First-principles data

formula; symmetry; system; functional; result; experiment
orthorhombic CdPb3SeTe3; No. 38; +1.2% shear strain between [010] and [100]; GFN1-xTB (tight binding); "strain energy 0.169 meV atom⁻¹; τ 0.163 GPa"; -
CsCl-type CsI; -; -1.2% biaxial strain in the (110) plane; DFT-PBE; "strain energy 0.925 meV atom⁻¹; average in-plane stress (tensile positive) -0.242 GPa"; -
cubic Co2Si; No. 225; spins alternating (111) planes; DFT-PBE; "volumetric mass density 6.625 g/cm3; mean NN distance 2.282 Å"; Co2Si (C37, Pnma): density = 7.28 g/cm³
rhombohedral FeLiC2O6; No. 155; -; DFT (LDA); largest on-site spin moment 3.996 μ_B; -